Relaxed structures from a DFT study of the reaction As-Se + HF → As-F + H-Se of one molecule with one As-Se bond in amorphous As2Se3

They can include metastable forms, forms that only their symmetry keeps from distorting, and reference structures, such as a clean host or a free molecule. Many lattices were held, and may come from another functional. Learned potentials proposed many of the starting structures, and made any amorphous part.

A cell of the film with the gas or its products, at a minimum along the reaction's path (42 As, 1 F, 1 H and 63 Se atoms), relaxed in r2SCAN+rVV10:
107
Lattice="14.4986 0.0658 0.3982 0.066 14.5726 -0.5141 0.3982 -0.5143 14.3585" pbc="T T T"
Se 4.481 5.463 0.084
As 11.758 3.49 0.38
Se 8.483 13.664 0.541
As 0.993 13.907 0.48
Se 7.7 3.258 0.588
Se 12.408 7.115 0.822
As 14.485 5.983 1.25
Se 3.275 14.118 1.236
As 8.792 8.624 1.344
Se 2.676 3.264 1.375
Se 0.345 11.71 1.356
Se 10.978 1.592 1.655
Se 13.73 3.702 1.74
Se 3.969 10.4 1.78
Se 10.087 10.555 1.831
As 4.865 4.125 2.018
As 6.969 12.951 2.262
As 3.46 8.121 2.525
As 8.905 2.406 2.553
Se 1.101 8.62 2.625
As 9.713 4.765 2.862
Se 6.824 8.499 2.871
Se 5.92 0.525 3.243
Se 0.131 6.547 3.18
Se 11.573 13.226 3.201
As 2.247 14.437 3.371
As 1.968 3.72 3.658
As 5.419 10.509 3.679
Se 10.207 7.85 3.806
As 13.858 12.628 3.803
Se 7.576 5.203 3.874
Se 3.84 5.229 4
Se 8.233 13.092 4.325
Se 3.692 13.012 4.649
As 8.113 7.471 4.72
Se 13.693 1.667 4.772
Se 11.179 4.487 4.76
Se 4.167 8.786 4.806
Se 13.145 10.57 4.834
Se 3.096 1.871 4.884
As 10.946 11.631 4.94
As 11.315 2.124 5.192
As 1.837 11.632 5.426
As 6.545 0.148 5.65
Se 7.706 2.241 5.759
Se 7.684 10.4 6.465
Se 0.242 4.49 6.625
Se 11.073 13.329 6.696
Se 0.726 13.263 6.85
As 14.239 2.189 7.062
As 2.604 4.392 7.076
Se 2.776 6.785 7.149
As 6.05 11.964 7.186
Se 3.004 10.722 7.331
Se 11.099 6.735 7.401
Se 11.878 2.589 7.556
Se 14.257 8.659 7.678
Se 8.14 4.867 7.758
Se 10.864 9.982 7.898
Se 7.578 13.76 7.91
As 8.168 2.476 8.12
Se 3.777 -0.025 8.258
As 7.861 8.949 8.44
As 12.069 12.008 8.45
As 2.355 12.772 8.568
As 0.982 7.108 8.723
Se 5.467 8.708 8.844
H 12.372 0.897 8.901
As 12.215 8.265 8.917
Se 5.991 2.509 9.145
As 10.109 5.315 9.07
F 12.96 0.448 9.51
Se 2.754 3.995 9.479
As 5.609 10.993 9.522
As 5.702 0.185 9.748
Se 7.913 10.675 10.121
As 0.707 3.025 10.16
Se 2.154 8.64 10.184
Se 10.886 12.814 10.397
Se 9.171 6.98 10.61
Se 14.126 11.017 10.636
Se 1.44 0.797 10.863
Se 4.869 5.838 10.985
As 13.103 13.143 11.355
Se 8.717 3.716 11.616
As 3.985 13.537 11.588
Se 12.11 5.165 11.757
As 2.837 6.903 11.752
Se 8.162 0.251 12.173
As 6.12 7.556 12.169
Se 1.155 3.832 12.394
As 9.847 5.656 12.518
Se 11.844 8.837 12.562
Se 1.901 12.693 12.582
Se 5.832 12.475 12.752
Se 4.471 1.16 12.883
Se 12.897 1.496 12.943
As 13.311 6.941 12.853
As 13.842 10.226 12.906
As 0.758 1.523 13.079
As 9.494 2.021 13.13
Se 4.058 8.527 13.054
Se 12.848 12.313 13.622
As 6.479 0.128 13.938
Se 6.889 6.171 14.031
Se 7.858 9.507 14.083
As 9.742 11.004 14.062

A cell of the film with the gas or its products, at a minimum along the reaction's path (42 As, 1 F, 1 H and 63 Se atoms), relaxed in r2SCAN+rVV10:
107
Lattice="14.4986 0.0658 0.3982 0.066 14.5726 -0.5141 0.3982 -0.5143 14.3585" pbc="T T T"
Se 4.483 5.55 0.212
As 11.928 3.483 0.425
Se 7.726 3.26 0.482
Se 8.598 13.603 0.521
As 1.009 13.879 0.495
Se 12.5 7.023 0.879
As 0.09 5.859 0.994
As 8.866 8.587 1.319
Se 3.278 14.092 1.266
Se 0.376 11.67 1.367
Se 10.97 1.582 1.547
Se 2.75 3.324 1.551
Se 13.873 3.619 1.833
Se 3.953 10.292 1.847
Se 10.169 10.516 1.766
As 4.988 4.148 2.071
As 7.092 12.856 2.238
As 8.938 2.467 2.47
As 9.737 4.849 2.706
As 3.511 8.025 2.67
Se 1.163 8.547 2.822
Se 6.883 8.511 2.837
Se 11.589 13.211 3.136
Se 5.97 0.409 3.169
Se 0.171 6.474 3.33
As 5.458 10.468 3.699
Se 7.635 5.225 3.831
Se 10.248 7.89 3.768
As 13.869 12.614 3.779
As 2.231 -0.052 3.92
As 2.22 3.697 3.908
Se 4.118 5.166 4.175
Se 8.279 13.087 4.338
Se 11.254 4.624 4.548
As 8.153 7.486 4.692
Se 3.613 12.977 4.683
Se 13.142 10.542 4.77
Se 13.596 1.729 4.948
Se 3.408 1.797 4.908
As 11.193 2.252 4.949
Se 4.327 8.72 4.902
As 10.956 11.626 4.878
As 1.693 11.755 5.495
As 6.546 0.134 5.583
Se 7.683 2.246 5.736
Se 7.643 10.403 6.46
Se 11.217 13.334 6.612
Se 2.337 6.68 6.828
As 1.904 4.335 6.962
Se 0.745 13.447 7.001
As 6.005 11.967 7.175
As 13.612 2.08 7.335
Se 10.961 6.803 7.336
Se 2.892 10.728 7.321
Se 11.236 2.408 7.378
Se 14.01 4.481 7.504
Se 14.083 8.79 7.69
Se 8.057 4.878 7.768
Se 7.568 13.725 7.915
Se 10.748 10.088 8.034
As 8.055 2.482 8.122
Se 3.802 -0.077 8.301
As 12.236 11.973 8.303
As 7.792 8.934 8.425
As 0.827 7.178 8.642
As 2.382 12.76 8.65
Se 5.393 8.668 8.779
As 12.065 8.275 8.918
As 10.077 5.308 9.003
Se 5.867 2.495 9.113
Se 2.626 4.088 9.283
As 5.509 10.949 9.488
As 5.726 0.174 9.771
F 12.183 1.609 10.036
Se 2.212 8.61 10.008
H 11.838 0.712 10.12
Se 7.798 10.635 10.13
Se 11.277 13.245 10.157
As 0.727 3.082 10.293
Se 9.203 6.99 10.581
Se 14.175 10.972 10.596
Se 1.619 0.879 10.901
Se 4.85 5.769 10.954
As 13.431 13.163 11.364
Se 8.734 3.736 11.55
As 2.809 6.877 11.622
As 4.115 13.591 11.658
Se 12.143 5.122 11.756
Se 8.312 0.234 12.137
As 6.076 7.518 12.113
Se 1.361 3.884 12.484
As 9.874 5.657 12.478
Se 11.981 8.758 12.582
Se 2.011 12.696 12.613
Se 5.946 12.453 12.76
As 13.406 6.829 12.899
As 13.943 10.191 12.884
Se 4.645 1.18 13.012
Se 13.147 1.489 13.041
Se 4.002 8.49 12.966
As 9.587 2.069 13.053
As 1 1.563 13.164
Se 12.922 12.283 13.559
As 6.679 0.085 13.957
Se 6.887 6.208 14.011
Se 7.965 9.434 13.988
As 9.825 10.949 13.99

A cell of the film with the gas or its products, at a minimum along the reaction's path (42 As, 1 F, 1 H and 63 Se atoms), relaxed in r2SCAN+rVV10:
107
Lattice="14.4986 0.0658 0.3982 0.066 14.5726 -0.5141 0.3982 -0.5143 14.3585" pbc="T T T"
Se 4.451 5.498 0.145
As 11.906 3.469 0.417
Se 8.597 13.575 0.501
As 0.977 13.78 0.466
Se 7.798 3.294 0.661
Se 12.525 7.014 0.883
As 0.108 5.82 0.967
Se 0.363 11.527 1.249
Se 3.252 14.011 1.219
As 8.964 8.556 1.355
Se 11.024 1.532 1.538
Se 2.744 3.265 1.497
Se 13.874 3.582 1.8
Se 4.063 10.25 1.813
Se 10.239 10.503 1.806
As 4.961 4.126 2.019
As 7.137 12.837 2.25
As 9.042 2.385 2.584
As 3.576 7.99 2.619
Se 1.22 8.501 2.77
As 9.898 4.732 2.905
Se 7 8.435 2.896
Se 5.988 0.382 3.13
Se 11.662 13.206 3.112
Se 0.222 6.437 3.305
As 5.557 10.405 3.685
As 13.937 12.525 3.683
As 2.22 3.64 3.849
Se 10.409 7.866 3.808
As 2.264 -0.111 3.894
Se 7.805 5.196 3.989
Se 4.074 5.152 4.122
Se 8.32 13.133 4.348
Se 3.678 12.923 4.622
Se 11.463 4.457 4.724
Se 3.474 1.768 4.814
As 8.333 7.484 4.763
Se 13.151 10.572 4.844
Se 4.365 8.679 4.863
As 10.949 11.657 4.85
Se 13.565 1.305 5.199
As 11.251 2.132 5.317
As 1.806 11.564 5.352
As 6.504 0.121 5.568
Se 7.495 2.299 5.734
Se 7.565 10.401 6.48
As 0.296 1.824 6.748
Se 10.973 13.329 6.651
Se 0.7 13.144 6.839
Se 2.352 6.806 6.915
As 2.184 4.438 7.043
Se 2.999 10.628 7.235
As 5.971 12.011 7.18
Se 14.277 4.24 7.426
Se 10.851 6.746 7.454
Se 11.132 2.797 7.616
Se 13.977 8.718 7.719
Se 7.807 4.939 7.906
Se 7.51 13.811 7.91
Se 10.682 10.068 7.978
As 7.918 2.525 8.123
Se 3.715 -0.119 8.229
H 11.247 1.429 8.167
As 12.072 12.03 8.343
F 13.719 1.289 8.442
As 7.751 8.995 8.492
As 2.349 12.646 8.539
As 0.755 7.151 8.685
Se 5.356 8.759 8.915
As 11.956 8.284 8.973
Se 5.748 2.51 9.187
As 9.824 5.374 9.153
Se 2.667 4.19 9.416
As 5.51 11.061 9.532
As 5.609 0.179 9.741
Se 2.039 8.625 10.108
Se 7.811 10.755 10.132
Se 11.09 13.221 10.197
As 0.721 3.142 10.298
Se 14.07 11.02 10.516
Se 9.02 7.084 10.71
Se 1.564 0.886 10.82
Se 4.804 5.905 11.009
As 13.28 13.21 11.289
As 4.063 13.603 11.619
Se 8.596 3.803 11.721
As 2.698 6.88 11.686
Se 11.993 5.18 11.785
Se 8.247 0.323 12.197
As 5.929 7.672 12.232
Se 1.348 3.843 12.519
As 9.753 5.743 12.593
Se 11.98 8.787 12.615
Se 1.955 12.706 12.552
As 13.944 10.247 12.814
Se 5.909 12.511 12.755
Se 13.062 1.532 12.939
As 13.366 6.829 12.892
Se 4.564 1.201 12.987
As 0.925 1.503 13.087
As 9.549 2.12 13.146
Se 3.797 8.499 13.103
Se 12.909 12.323 13.523
As 6.586 0.141 13.977
Se 8.037 9.391 14.037
As 9.887 10.927 14.026
Se 6.79 6.306 14.066

A cell of the film after the reaction (42 As, 1 F, 1 H and 63 Se atoms), relaxed in r2SCAN+rVV10:
107
Lattice="14.4986 0.0658 0.3982 0.066 14.5726 -0.5141 0.3982 -0.5143 14.3585" pbc="T T T"
Se 4.449 5.496 0.129
As 11.893 3.465 0.414
Se 8.591 13.575 0.501
As 0.976 13.779 0.463
Se 7.786 3.294 0.654
Se 12.509 7.006 0.892
As 0.093 5.811 0.969
Se 3.251 14.015 1.215
Se 0.362 11.531 1.254
As 8.945 8.558 1.368
Se 11.009 1.531 1.539
Se 2.729 3.27 1.482
Se 13.856 3.575 1.803
Se 4.054 10.257 1.799
Se 10.221 10.503 1.823
As 4.947 4.128 2.009
As 7.128 12.846 2.252
As 9.031 2.395 2.582
As 3.558 7.997 2.607
Se 1.199 8.499 2.753
As 9.886 4.745 2.895
Se 6.979 8.437 2.906
Se 5.989 0.396 3.134
Se 11.655 13.201 3.115
Se 0.212 6.434 3.304
As 5.539 10.417 3.676
As 13.932 12.531 3.685
As 2.199 3.645 3.831
Se 10.39 7.875 3.823
As 2.266 -0.115 3.892
Se 7.79 5.201 3.978
Se 4.048 5.163 4.104
Se 8.322 13.137 4.345
Se 3.695 12.925 4.616
Se 11.451 4.481 4.714
Se 3.462 1.779 4.801
As 8.313 7.484 4.772
Se 13.158 10.569 4.839
Se 4.331 8.699 4.855
As 10.958 11.656 4.865
Se 13.57 1.329 5.152
As 11.255 2.153 5.303
As 1.84 11.538 5.345
As 6.512 0.127 5.572
Se 7.505 2.305 5.74
Se 7.587 10.413 6.487
As 0.307 1.792 6.715
Se 10.996 13.341 6.654
Se 0.705 13.121 6.807
Se 2.381 6.774 6.926
As 2.225 4.405 7.066
As 5.982 12.013 7.186
Se 3.014 10.632 7.254
Se 14.319 4.211 7.417
Se 10.871 6.755 7.466
Se 11.156 2.813 7.604
Se 14.005 8.709 7.71
Se 7.831 4.944 7.905
Se 7.513 13.819 7.915
Se 10.709 10.075 7.976
H 11.279 1.444 8.149
As 7.936 2.529 8.128
Se 3.715 -0.109 8.224
F 13.716 1.247 8.394
As 12.082 12.046 8.357
As 7.778 9.008 8.499
As 2.341 12.659 8.529
As 0.767 7.131 8.678
Se 5.385 8.758 8.918
As 11.987 8.295 8.975
Se 5.766 2.519 9.193
As 9.841 5.383 9.162
Se 2.67 4.177 9.45
As 5.527 11.061 9.538
As 5.607 0.186 9.741
Se 2.041 8.608 10.108
Se 7.829 10.766 10.141
Se 11.086 13.218 10.215
As 0.712 3.135 10.309
Se 14.068 11.008 10.529
Se 9.028 7.089 10.718
Se 1.549 0.878 10.831
Se 4.814 5.906 11.011
As 13.278 13.2 11.303
As 4.053 13.596 11.613
Se 8.592 3.808 11.72
As 2.703 6.87 11.689
Se 11.992 5.177 11.792
Se 8.236 0.322 12.191
As 5.933 7.677 12.234
Se 1.332 3.835 12.534
As 9.752 5.742 12.6
Se 11.968 8.783 12.631
Se 1.953 12.693 12.551
As 13.935 10.237 12.827
Se 5.901 12.508 12.751
Se 13.05 1.524 12.94
As 13.358 6.827 12.905
Se 4.551 1.196 12.979
As 0.91 1.496 13.098
As 9.539 2.119 13.142
Se 3.797 8.502 13.097
Se 12.905 12.316 13.535
As 6.575 0.14 13.97
Se 8.025 9.395 14.048
As 9.881 10.923 14.038
Se 6.788 6.31 14.07

A cell of the film after the gas was taken out (42 As and 63 Se atoms), relaxed in r2SCAN+rVV10:
105
Lattice="14.4986 0.0658 0.3982 0.066 14.5726 -0.5141 0.3982 -0.5143 14.3585" pbc="T T T"
Se 4.449 5.532 0.172
As 11.855 3.486 0.404
Se 8.576 13.595 0.511
As 0.986 13.871 0.476
Se 7.757 3.251 0.554
As 0.061 5.872 0.944
Se 12.482 7.064 0.851
Se 3.262 14.076 1.233
As 8.88 8.561 1.316
Se 0.367 11.646 1.316
Se 2.689 3.314 1.513
Se 11.014 1.563 1.591
Se 13.805 3.648 1.801
Se 3.98 10.287 1.848
Se 10.168 10.501 1.783
As 4.929 4.122 2.028
As 7.087 12.856 2.241
As 8.963 2.39 2.521
As 3.527 8.017 2.654
As 9.783 4.746 2.85
Se 1.179 8.544 2.8
Se 6.906 8.474 2.842
Se 11.594 13.197 3.111
Se 5.95 0.403 3.162
Se 0.166 6.473 3.284
As 5.494 10.439 3.695
As 13.873 12.584 3.741
Se 7.64 5.197 3.841
Se 10.28 7.84 3.785
As 2.214 -0.069 3.887
As 2.171 3.689 3.875
Se 4.067 5.16 4.133
Se 8.289 13.111 4.33
As 8.185 7.46 4.701
Se 3.608 12.977 4.654
Se 11.234 4.48 4.752
Se 13.139 10.539 4.773
Se 3.367 1.796 4.879
Se 4.346 8.7 4.891
As 10.944 11.62 4.859
Se 13.6 1.63 5.133
As 11.192 2.124 5.227
As 1.69 11.751 5.463
As 6.519 0.117 5.58
Se 7.605 2.257 5.718
Se 7.632 10.404 6.453
Se 11.146 13.33 6.589
As 1.957 4.437 6.915
Se 2.385 6.781 6.871
Se 0.731 13.446 6.952
As 6.002 11.975 7.17
Se 2.891 10.741 7.299
Se 14.063 4.609 7.425
Se 10.955 6.806 7.365
As 13.754 2.199 7.467
Se 11.362 2.376 7.674
Se 8.059 4.877 7.748
Se 14.067 8.803 7.718
Se 7.564 13.741 7.897
Se 10.731 10.085 8.015
As 8.062 2.48 8.085
Se 3.792 -0.054 8.278
As 12.182 12.015 8.309
As 7.795 8.952 8.432
As 2.363 12.778 8.613
As 0.847 7.23 8.679
Se 5.392 8.692 8.796
As 12.045 8.297 8.943
As 10.054 5.317 9.022
Se 5.908 2.5 9.149
Se 2.647 4.089 9.24
As 5.515 10.973 9.494
As 5.716 0.171 9.756
Se 2.207 8.682 10.046
Se 7.81 10.666 10.121
Se 11.23 13.316 10.107
As 0.73 3.104 10.216
Se 9.145 6.978 10.599
Se 14.122 11.025 10.559
Se 1.575 0.892 10.847
Se 4.827 5.806 10.947
As 13.348 13.224 11.311
Se 8.753 3.712 11.59
As 2.797 6.926 11.636
As 4.075 13.597 11.635
Se 12.133 5.182 11.737
As 6.073 7.525 12.127
Se 8.271 0.234 12.155
Se 1.303 3.897 12.425
As 9.866 5.664 12.493
Se 11.94 8.811 12.572
Se 1.961 12.727 12.576
Se 5.903 12.461 12.75
As 13.385 6.898 12.877
As 13.899 10.264 12.853
Se 4.605 1.187 12.99
Se 13.044 1.527 12.953
Se 4.008 8.501 13.003
As 0.906 1.577 13.089
As 9.571 2.034 13.102
Se 12.867 12.343 13.531
As 6.626 0.087 13.958
Se 6.868 6.18 14.009
Se 7.969 9.414 14.006
As 9.83 10.936 14.009

A cell of the film after the reaction (42 As, 1 F, 1 H and 63 Se atoms), relaxed in r2SCAN+rVV10:
107
Lattice="14.4986 0.0658 0.3982 0.066 14.5726 -0.5141 0.3982 -0.5143 14.3585" pbc="T T T"
H 5.85 11.659 -0.004
Se 4.404 5.433 0.124
Se 6.552 10.359 0.076
As 11.838 3.5 0.406
Se 8.479 13.509 0.478
As 1.189 13.913 0.515
Se 7.813 3.271 0.654
Se 12.585 7.104 0.913
As 0.118 5.845 1.028
Se 3.496 14.058 1.219
Se 0.491 11.703 1.293
Se 11.071 1.547 1.591
Se 2.601 3.219 1.595
As 9.304 8.231 1.556
Se 9.856 10.529 1.695
Se 13.803 3.626 1.788
As 4.845 4.047 2.008
Se 3.865 10.216 2.145
As 7.002 13.017 2.338
As 9.066 2.399 2.584
Se 7.005 8.289 2.704
As 3.628 7.847 2.786
As 9.88 4.746 2.951
Se 1.307 8.404 3.06
Se 11.656 13.184 3.083
Se 6.111 0.657 3.26
Se 0.162 6.369 3.388
As 5.65 10.248 3.741
As 13.945 12.627 3.707
As 2.388 -0.097 3.869
As 2.141 3.651 3.964
Se 7.742 5.136 3.971
Se 10.293 7.956 4.026
Se 4.053 5.125 4.139
Se 8.321 13.126 4.362
Se 3.813 12.982 4.62
As 8.106 7.453 4.732
Se 13.248 10.57 4.747
Se 11.349 4.463 4.831
As 11.036 11.619 4.845
Se 3.378 1.788 4.97
Se 4.635 8.465 4.975
Se 13.735 1.616 5.159
As 11.317 2.098 5.277
As 1.875 11.724 5.352
As 6.682 0.236 5.667
Se 7.949 2.264 5.86
Se 7.732 10.414 6.518
Se 11.2 13.358 6.555
Se 0.82 13.396 6.788
Se 2.46 6.803 6.926
As 2.061 4.455 6.985
Se 2.993 10.716 7.243
As 6.082 11.98 7.189
As 13.888 2.164 7.491
Se 14.166 4.581 7.478
Se 11.029 6.859 7.466
Se 11.493 2.349 7.715
Se 14.152 8.838 7.745
Se 8.147 4.941 7.896
Se 10.82 10.143 8.034
Se 7.607 13.767 7.951
Se 3.815 -0.037 8.224
As 8.176 2.55 8.255
As 12.237 12.1 8.315
As 7.877 8.982 8.519
As 2.398 12.763 8.515
As 0.917 7.272 8.725
Se 5.478 8.715 8.863
As 12.139 8.381 9.001
Se 5.911 2.544 9.054
As 10.161 5.376 9.144
Se 2.732 4.1 9.31
As 5.578 11.011 9.518
As 5.715 0.233 9.726
Se 2.271 8.73 10.086
Se 11.252 13.436 10.063
Se 7.872 10.733 10.17
As 0.762 3.192 10.251
Se 14.108 11.076 10.579
Se 9.279 7.022 10.742
Se 1.464 0.898 10.803
Se 4.924 5.881 10.999
As 13.285 13.231 11.401
As 3.891 13.818 11.466
Se 8.838 3.747 11.656
As 2.876 6.95 11.661
Se 12.242 5.166 11.818
Se 8.18 0.338 12.162
As 6.141 7.568 12.288
Se 1.371 3.891 12.474
Se 5.783 12.678 12.47
As 9.982 5.654 12.606
Se 1.942 12.769 12.576
Se 12.016 8.786 12.661
Se 4.468 1.363 12.905
Se 13.013 1.599 12.917
As 13.486 6.905 12.928
As 13.881 10.31 12.889
As 0.864 1.574 13.075
Se 4.048 8.518 13.077
As 9.57 2.041 13.165
Se 12.582 12.243 13.512
As 6.462 0.224 13.884
As 9.177 10.736 13.981
Se 6.836 6.087 14.101
F 8.959 8.031 14.093

A cell of the film with the gas or its products, at a minimum along the reaction's path (42 As, 1 F, 1 H and 63 Se atoms), relaxed in r2SCAN+rVV10:
107
Lattice="14.9012 -0.2211 -0.0206 -0.2177 14.3998 -0.0265 -0.032 -0.0269 14.0221" pbc="T T T"
Se 13.109 8.569 -0.027
As 10.959 9.74 0.136
Se 1.814 12.142 0.222
As 5.591 6.129 0.422
As 12.292 3.689 0.454
As 4.719 1.317 0.652
H 13.211 0.637 0.789
As 2.155 4.302 0.892
As 1.216 0.667 1.024
As 9.322 5.318 1.155
Se 1.29 6.543 1.422
F 12.929 1.07 1.612
Se 13.631 12.025 1.723
Se 6.26 10.574 1.886
Se 0.613 2.901 2.027
Se 9.441 7.486 2.245
Se 8.417 2.275 2.297
Se 4.182 3.853 2.26
As 3.901 10.371 2.418
As 8.592 12.456 2.548
Se 3.389 0.142 2.718
As 7.116 7.38 2.838
As 14.72 10.104 2.756
Se 10.733 13.599 2.753
As 6.657 0.847 3.039
Se 12.592 9.02 3.038
As 10.595 2.54 3.39
As 13.159 6.66 3.383
Se 3.984 8.202 3.486
Se 0.653 6.965 3.655
As 3.392 2.206 3.92
Se 9.205 10.531 3.897
As 6.994 9.602 3.972
Se 7.333 13.463 4.319
Se -0.005 0.391 4.36
Se 13.562 3.501 4.478
Se 3.826 11.448 4.589
Se 10.842 0.51 4.722
Se 5.596 1.923 4.924
As 7.31 5.861 4.85
Se 0.202 11.359 4.929
Se 10.001 4.166 5.05
As 13.262 12.718 4.972
Se 5.072 6.155 5.628
Se 12.69 6.743 5.745
As 4.2 9.316 5.673
As 13.861 1.599 5.925
Se 8.684 7.498 6.072
As 12.164 4.455 6.163
Se 1.924 9.118 6.489
Se 12.016 9.869 6.528
Se 1.171 2.369 6.87
Se 2.426 13.484 7.038
As 8.552 0.877 7.104
As 4.929 4.173 7.083
Se 2.016 5.523 7.08
Se 7.304 3.81 7.427
Se 13.237 13.227 7.354
Se 9.203 13.025 7.491
Se 5.71 11.721 7.569
As 13.7 10.881 7.933
Se 10.367 2.177 8.008
As 7.411 7.946 8.076
As 2.166 7.603 8.35
As 0.493 4.134 8.354
As 11.097 8.935 8.565
Se 8.821 9.816 8.658
As 1.339 0.171 8.759
As 3.966 12.792 8.765
Se 14.735 7.585 8.891
Se 7.03 0.663 9.005
As 7.428 12.724 9.053
Se 4.791 5.196 9.251
Se 3.123 1.642 9.617
As 2.644 10.877 9.626
As 7.056 4.513 9.753
Se 8.351 6.55 9.792
Se 13.267 1.53 9.921
Se 12.232 10.63 9.86
As 10.914 0.98 10.033
Se 0.943 12.434 10.299
Se 1.608 3.271 10.352
As 12.816 3.769 10.772
As 0.285 8.738 11.118
As 10.452 3.044 11.417
Se 4.117 10.886 11.585
As 3.974 7.521 11.696
As 9.358 12.052 11.701
Se 13.153 7.511 11.866
As 6.478 -0.081 12.007
Se 1.637 6.946 12.033
Se 9.898 8.757 12.212
Se 4.567 5.265 12.337
As 3.069 12.948 12.404
Se 8.075 10.181 12.597
Se 6.275 2.135 12.757
Se 14.011 3.678 12.841
Se 8.428 13.918 12.931
Se 14.312 -0.034 13.12
Se 2.66 1.503 13.346
Se 11.167 12.046 13.336
Se 7.672 5.614 13.419
As 14.359 12.008 13.406
Se 10.888 1.952 13.483
Se 11.068 5.574 13.587
Se 4.92 8.376 13.757
Se 5.025 13.256 13.942

A cell of the film with the gas or its products, at a minimum along the reaction's path (42 As, 1 F, 1 H and 63 Se atoms), relaxed in r2SCAN+rVV10:
107
Lattice="14.9012 -0.2211 -0.0206 -0.2177 14.3998 -0.0265 -0.032 -0.0269 14.0221" pbc="T T T"
Se 12.932 8.419 -0.014
As 10.745 9.531 0.17
Se 1.697 12.369 0.171
As 5.597 6.161 0.422
F 14.307 1.094 0.541
As 12.45 3.409 0.608
As 4.551 1.396 0.676
As 2.232 4.492 1.101
As 1.038 1.03 1.427
As 9.161 5.206 1.37
Se 13.576 12.014 1.503
Se 1.338 6.731 1.56
Se 6.216 10.65 1.871
Se 8.618 1.984 2.046
Se 4.326 4.023 2.372
Se 9.381 7.416 2.368
As 3.865 10.432 2.444
Se 0.801 3.235 2.523
As 8.668 12.492 2.473
As 14.648 10.125 2.62
Se 10.88 13.556 2.777
Se 3.425 0.313 2.873
As 6.718 0.859 2.94
As 7.031 7.46 2.877
Se 12.516 9.056 2.977
As 13.127 6.698 3.343
As 10.623 2.453 3.357
Se 3.971 8.279 3.56
Se 0.595 7.107 3.772
Se 9.219 10.554 3.835
As 6.975 9.712 3.962
As 3.622 2.373 4.071
Se 7.401 13.482 4.242
Se 14.757 0.24 4.373
Se 3.806 11.53 4.612
Se 10.853 0.468 4.736
Se 13.471 3.586 4.72
Se 0.224 11.403 4.758
Se 5.917 2.08 4.851
Se 9.805 4.042 4.945
As 7.198 5.957 4.889
As 13.232 12.689 4.995
Se 12.434 6.8 5.651
As 4.146 9.412 5.736
Se 5.05 6.32 5.862
As 13.759 1.599 6.067
Se 8.663 7.516 6.1
As 11.868 4.544 6.192
Se 1.861 9.121 6.531
Se 12.01 9.9 6.494
Se 1.113 2.294 6.945
Se 2.457 13.462 7.041
As 4.933 4.196 7.1
Se 1.966 5.468 7.097
As 8.604 0.969 7.177
Se 5.85 11.882 7.446
Se 13.334 13.188 7.374
Se 7.308 3.889 7.496
Se 9.291 13.13 7.54
As 13.711 10.822 7.939
As 7.33 8.072 8.031
Se 10.387 2.282 8.134
As 0.488 4.075 8.431
As 2.127 7.56 8.361
As 11.057 8.951 8.523
Se 8.818 9.89 8.615
As 4.071 12.804 8.709
As 1.368 0.061 8.816
Se 14.689 7.502 8.908
Se 7.077 0.726 9.061
As 7.487 12.788 9.063
Se 4.689 5.027 9.339
As 2.919 10.778 9.563
Se 3.127 1.55 9.697
As 7.013 4.573 9.815
Se 8.141 6.705 9.844
Se 12.205 10.626 9.837
Se 13.317 1.597 10.029
As 10.971 0.988 10.087
Se 1.099 12.192 10.227
Se 1.616 3.193 10.417
As 12.758 3.821 10.894
As 0.186 8.668 11.139
As 10.5 2.919 11.648
As 3.896 7.495 11.719
Se 4.171 10.989 11.657
Se 13.018 7.462 11.827
As 9.248 11.988 11.818
Se 13.735 13.508 11.988
As 6.382 -0.035 12.058
Se 1.557 6.914 12.114
Se 9.811 8.721 12.115
As 2.968 13.017 12.312
Se 4.52 5.256 12.374
Se 7.917 10.055 12.512
Se 6.211 2.175 12.795
Se 14.022 3.912 12.913
Se 8.317 13.898 12.992
H 14.15 0.138 13.06
As 14.395 11.55 13.262
Se 11.228 1.634 13.513
Se 2.4 1.709 13.543
Se 7.707 5.621 13.483
Se 10.948 11.884 13.556
Se 4.888 8.393 13.743
Se 11.073 5.302 13.971
Se 4.845 13.372 13.985
